Calculated properties

formula & symmetry & system & theory & remark & result \\
\hline
NaBaTa2O6 & C2/m & N substituting for O (site 2 of 2), 1 in 18 & HSE12s & - & density of states N(E) averaged over approximately E_F ± 0.4 eV 0.137 states/eV per atom \\
CsRbCdNiF6 & F-43m & - & AM05 & not the ground state & largest local magnetic moment (spin contribution) 1.631 Bohr magnetons \\
LaNi2In & Pmma & - & BEEF-vdW & - & density of states N(E) averaged over approximately E_F ± 0.4 eV 0.672 states/eV per atom \\
TaV2Ge6 & C222 & zirconium-for-vanadium substitution (Zr_V), 1/8 substitution & HSE06 & - & substitution energy -0.97 eV \\